* Au4Mg3Pd2Zn3 (space group Imm2): DFT-PBEsol bulk modulus 121 GPa
* Hg3SSe2 (space group Cc): PET-OMat-S (machine-learned potential) bulk modulus 43 GPa
* Ni7Zn3 (space group C2/m): DFT (r2SCAN) (remark: doubtful) bulk modulus 187 GPa
* CrPd3Au (space group C2/c): DFT-PBEsol (remark: not the ground state) bulk modulus 178 GPa